When Al2MgO4 spinel is calculated with diffusion Monte Carlo on cohesion (with LDA's fixed nodes), the E_coh (DMC) is 6.13 eV/atom. As measured, it has a cohesive energy of 6.101 eV per atom.